Computed values

Crystal & Space group & System & Method & Remark & Result \\
\hline
AgHfO(PO$_{4}$) & C2/c & at 300 K & r2SCAN & - & heat-capacity-weighted anharmonic linewidth-to-frequency ratio in percent 4.9 \\
LaCo$_{2}$GeP & I4mm & - & r2SCAN + spin-orbit coupling & - & MAE -0.28 meV per magnetic atom \\
Rb$_{2}$Fe$_{2}$Cl$_{7}$ & C2/m & - & r2SCAN+U+rVV10 shifted to the HSE06 gap & - & direct-transition absorption onset at α = 10 × 10⁴ cm⁻¹ 1.25 eV; direct contribution to the absorption coefficient at 589 nm 0.00 per μm; ideal solar cell efficiency for a 0.5 μm thick absorber with direct absorption only 7.5 % \\
barium titanate & C222$_{1}$ & Cl replacing O, site 4b at 0 0.52 0.25, in the growth that favours it most & r2SCAN with HSE06 band edges & further charges may be stable & defect formation energy with E$_{F}$ halfway between the VBM and CBM 0.04 eV \\
Ca$_{3}$NiCu & P2$_{1}$/m & - & r2SCAN & - & Ni-site V$_{zz}$ 1.47 ×10²¹ V/m²; EFG asymmetry parameter η at the Ni site 0.36; magnitude of e²qQ/h at the Ni site 5.75 MHz; max. NQR freq. (Ni) 2.93 MHz; Cu-site V$_{zz}$ -1.48 ×10²¹ V/m²; EFG asymmetry parameter η at the Cu site 0.19 \\
ordered Ba$_{2}$SiTe$_{2.5}$Se$_{1.5}$ & P1 & - & HSE06 + spin-orbit coupling & - & undoped Seebeck coefficient α at 900 K (scattering rate ∝ DOS) 318 μV/K \\
D019 Fe$_{3}$Ge & - & - & r2SCAN + spin-orbit coupling & - & Fe orbital magnetic moment (spin quantization axis along c) 0.056 Bohr magnetons; iron orbital moment m$_{orb}$ for S ∥ a 0.059 Bohr magnetons \\
lead dioxide & C2/m & p-type carriers & HSE06 + spin-orbit coupling & - & thermoelectric power (TEP) at 900 K with doping of 1e+18 per cubic centimetre -337 μV/K; thermoelectric power (TEP) at 900 K with doping of 1e+19 per cubic centimetre 310 μV/K; thermoelectric power (TEP) at 900 K with doping of 1e+20 per cubic centimetre 453 μV/K; thermoelectric power (TEP) at 900 K with doping of 1e+21 per cubic centimetre 262 μV/K \\
K$_{2}$ScSi$_{4}$O$_{10}$F & I4/m & at 300 K & r2SCAN & - & intragrain lattice thermal conductivity along a for a grain size of 100 nm 1.7 W/m·K; phonon thermal conductivity in the b direction inside one 100 nm grain 1.7 W/m·K \\
Ca$_{2}$Ni$_{3}$IrSn$_{4}$ & P$\bar{4}$m2 & 193Ir Mössbauer resonance & r2SCAN & - & electric quadrupole splitting at the iridium nucleus -0.38 mm/s; Ir-site V$_{zz}$ -2.48 ×10²¹ V/m²; EFG asymmetry parameter η at the Ir site 0.00 \\
Ba3Au2P4 & C2/m & - & r2SCAN+rVV10 & - & Au-site V$_{zz}$ 39.1 ×10²¹ V/m²; EFG asymmetry parameter η at the Au site 0.15; magnitude of e²qQ/h at the Au site 517 MHz; max. NQR freq. (Au) 260 MHz \\
Hf$_{2}$N$_{2}$S & Immm & Nb replacing Hf, in the growth that favours it most & r2SCAN with HSE06 band edges & further charges may be stable & formation energy at the VBM for charge state +1 -1.03 eV; formation energy at the VBM for charge state 0 1.18 eV; formation energy at the VBM for charge state -1 3.67 eV; formation energy at the VBM for charge state -2 6.74 eV; formation energy at the VBM for charge state -3 9.75 eV \\
CaZrFe$_{4}$Si$_{4}$ & P4/mmm & - & r2SCAN + spin-orbit coupling & - & Zr orbital magnetic moment (spin quantization axis along c) 0.008 Bohr magnetons; Fe orbital magnetic moment (spin quantization axis along c) 0.064 Bohr magnetons; zirconium orbital moment m$_{orb}$ for S ∥ a 0.011 Bohr magnetons; iron orbital moment m$_{orb}$ for S ∥ a 0.059 Bohr magnetons \\
La$_{3}$BCCl$_{3}$ & P$\bar{1}$ & - & r2SCAN & - & average Bader volume per La atom 23.0 Å^3; average Bader volume per B atom 11.0 Å^3; average Bader volume per C atom 16.9 Å^3; average Bader volume per Cl atom 27.3 Å^3 \\
Ba$_{2}$NpVO$_{6}$ & Fm$\bar{3}$m & - & r2SCAN shifted to the HSE06 gap & - & direct contribution to the absorption coefficient at 589 nm 12 per μm \\
TiFe$_{2}$Pd$_{8}$ & C2/m & - & r2SCAN + spin-orbit coupling & - & magnetic anisotropy constant K 0.12 MJ/m³; MAE 0.058 meV per magnetic atom; anisotropy field B$_{a}$ 0.55 T; magnetic hardness parameter κ 0.71; theoretical maximum energy product 57 kJ/m³ \\
La$_{8}$Ir$_{2}$Pt$_{3}$ & C2/m & - & r2SCAN & - & Ir-site V$_{zz}$ 5.13 ×10²¹ V/m²; EFG asymmetry parameter η at the Ir site 0.95; magnitude of e²qQ/h at the Ir site 101 MHz; max. NQR freq. (Ir) 57.7 MHz \\
SrIrB & Cmce & - & r2SCAN & - & magnitude of e²qQ/h at the Ir site 1109 MHz; max. NQR freq. (Ir) 559 MHz \\
MnIrBr₆ (manganese iridium bromide) & P3̄1m & - & r2SCAN+U+rVV10 & - & Mn-site V$_{zz}$ -0.21 ×10²¹ V/m²; magnitude of e²qQ/h at the Mn site 1.69 MHz; max. NQR freq. (Mn) 0.506 MHz; Ir-site V$_{zz}$ -9.34 ×10²¹ V/m²; EFG asymmetry parameter η at the Ir site 0.00 \\
double perovskite Sr$_{2}$DyNbO$_{6}$ & - & - & r2SCAN & - & electron-polaron mass m$_{pol}$ 1.8 m_e \\
zinc blende mercury sulfide & - & Li replacing Hg & HSE06 & further charges may be stable & (−/+) defect level above the top of the valence band 0.12 eV; (−/+) defect level below the bottom of the conduction band 0.27 eV \\
Sr2PtGa4Ge3 & P-4m2 & - & r2SCAN & - & Pt-site V$_{zz}$ -11.1 ×10²¹ V/m²; EFG asymmetry parameter η at the Pt site 0.00 \\
SrIrTeO6 & P312 & - & r2SCAN & - & root mean square atomic displacement (Sr, ∥ c, 298 K) 0.075 angstrom; 298 K rms displacement ⟨u_⊥c²⟩^(1/2) of strontium atoms 0.091 angstrom; root mean square atomic displacement (Ir, ∥ c, 298 K) 0.075 angstrom; 298 K rms displacement ⟨u_⊥c²⟩^(1/2) of iridium atoms 0.059 angstrom; root mean square atomic displacement (Te, ∥ c, 298 K) 0.075 angstrom; 298 K rms displacement ⟨u_⊥c²⟩^(1/2) of tellurium atoms 0.060 angstrom \\
CoIr$_{2}$ & I4/mmm & - & r2SCAN & - & Ir-site V$_{zz}$ 5.04 ×10²¹ V/m²; EFG asymmetry parameter η at the Ir site 0.00 \\
PuPd2Au4 & I4/mmm & - & r2SCAN & - & magnitude of e²qQ/h at the Au site 278 MHz; max. NQR freq. (Au) 155 MHz \\
CrRh & C2/m & - & r2SCAN + spin-orbit coupling & - & magnetic anisotropy constant K 1.42 MJ/m³; MAE 0.24 meV per magnetic atom \\
Ca2Ir3AuGa4 & P-4m2 & 197Au Mössbauer spectrum & r2SCAN & - & electric quadrupole splitting at the gold nucleus 2.69 mm/s; Au-site V$_{zz}$ 25.4 ×10²¹ V/m²; EFG asymmetry parameter η at the Au site 0.00 \\
Li2NpPuS4 & P2/m & - & r2SCAN & - & theoretical band gap in the presence of spin-orbit coupling 0.17 eV \\
ζ-vanadium pentoxide & - & - & r2SCAN & - & one-dimensional r.m.s. amplitude of vibration of vanadium atoms at 298 K 0.076 angstrom; one-dimensional r.m.s. amplitude of vibration of oxygen atoms at 298 K 0.101 angstrom \\
Rb$_{2}$LiHg$_{3}$F$_{12}$ & R$\bar{3}$ & - & r2SCAN & - & effective hole mass parallel to the ab plane 36 m_e; c-axis hole mass m$_{h}$,c 14 m_e \\
Ba8In8O19 & Cm & Cl on O's site, site 4b at 0.28 0.39 0.22, in the growth that favours it most & r2SCAN with HSE06 band edges & further charges may be stable & defect formation energy with E$_{F}$ halfway between the VBM and CBM 0.82 eV \\
baddeleyite-type hafnium oxide & - & Ba replacing Hf next to C replacing O & r2SCAN & the host may rearrange around Ba_Hf–C_O(+6); Ba_Hf–C_O(+6) may not be converged; the host may rearrange around Ba_Hf–C_O(+4); Ba_Hf–C_O(+4) may not be converged & (4+/6+) defect level above the top of the valence band -0.39 eV \\